Simulation summary

We ran optB88-vdW on WMo3S8 (Pmm2) (remark: doubtful: it includes the strain energy of another functional's geometry) and found that its ΔE_f is -1.04 eV per atom.